monoclinic HfO2 (space group P2_1/c), Zr–H defect pair (Zr_Hf–H_i), net spin 0 μB at charge +1 and 1 μB at charge 0 by HISS (remark: one charge is never the lowest (negative U); such values missed their lab check) → vertical photoionization energy (electron release from charge 0) 1.80 eV
β-Ga2O3 (space group C2/m), Tc on Ga's site, on the Ga site with 6 O neighbours at a mean 2.00 Å, net spin 2 μB at charge +2 and 3 μB at charge +1 by HSE06 (remark: the host also self-traps holes; such energies were too low in their lab check) → vertical photoionization energy (hole release from charge +2) 1.87 eV
beta-Si3N4 (space group P63/m), N on Si's site, net spin 0 μB at charge -3 and 1 μB at charge -4, in a metastable form at charge -3 by r2SCAN (remark: a lower electronic state was found; one charge is never the lowest (negative U); the same atoms are lower as another defect; an unsure charge correction; such energies were too low in their lab check) → vertical photoionization energy (electron release from charge -4) 2.48 eV, vertical emission energy if radiative (hole capture at charge -4) 2.51 eV
α-quartz SiO2, Hf–vacancy defect pair (HfSi–VO), net spin 0 μB at charge 0 and 1 μB at charge -1 by r2SCAN (remark: the same atoms are lower as another defect; such energies were too low in their lab check) → vertical photoionization energy (electron release from charge -1) 1.50 eV, vertical emission energy if radiative (hole capture at charge -1) 5.11 eV
alpha-Al2O3 (space group R-3c), Ru on Al's site, net spin 2 μB at charge -3 and 1 μB at charge -4, in a metastable form at charge -3 by HISS (remark: one charge is never the lowest (negative U); a lower electronic state was found; an unsure charge correction; such values missed their lab check) → vertical photoionization energy (electron release from charge -4) 3.85 eV, vertical emission energy if radiative (hole capture at charge -4) 5.59 eV
c-In2O3, Al at the In position (AlIn), on the In site with 6 O neighbours at a mean 2.19 Å, net spin 1 μB at charge +1 and 0 μB at charge 0, in a metastable form at charge 0 by HSE06 (remark: the host also self-traps holes; such energies were too low in their lab check) → vertical photoionization energy (hole release from charge +1) 2.13 eV
InGaZnO4 (space group P2/m), vacancy–vacancy defect pair (VO–VO), with its cations ordered, on the O site with 2 Ga + 2 Zn neighbours at a mean 1.99 Å and the O site with 2 Ga + 2 Zn neighbours at a mean 1.99 Å, net spin 1 μB at charge +1 and 0 μB at charge 0, in a metastable form at charge +1 by HSE06 (remark: one charge is never the lowest (negative U); such energies were too low in their lab check) → vertical photoionization energy (electron release from charge 0) 1.83 eV, vertical emission energy if radiative (hole capture at charge 0) 1.19 eV
4H-SiC (space group P6_3mc), P–H defect pair (P_Si–H_i), on the hexagonal site of Si, net spin 0 μB at charge +2 and 1 μB at charge +1, in a metastable form at charge +2 by HSE06 (remark: one charge is never the lowest (negative U); the pair isn't bound at some charges; such energies were too low in their lab check) → vertical photoionization energy (electron release from charge +1) 2.90 eV, vertical emission energy if radiative (hole capture at charge +1) 0.24 eV